Calculated properties

intermetallic BaZn2 (space group #74) | r2SCAN+rVV10 | total magnetic moment per atom 0.0 μB per atom
BiInSe3 (space group R-3m) | r2SCAN+rVV10 | total magnetic moment per atom 0.0 μB per atom
Zn(IO3)(OH) (space group #9) | r2SCAN+rVV10 | total magnetic moment per atom 0.0 μB per atom
LuYCl3 (lutetium yttrium chloride) (space group #12) | r2SCAN+rVV10 | total magnetic moment per atom 0.0 μB per atom
NaICl4 (space group I4/mcm) | r2SCAN+rVV10 | total magnetic moment per atom 0.0 μB per atom
PbSbTe2 (space group #166) | r2SCAN | total magnetic moment per atom 0.0 μB per atom
β-zirconium chloronitride | r2SCAN+D4 | total magnetic moment per atom 0.0 μB per atom
Hg2Zn2(SO4)3 (space group #167) | r2SCAN+rVV10 | total magnetic moment per atom 0.0 μB per atom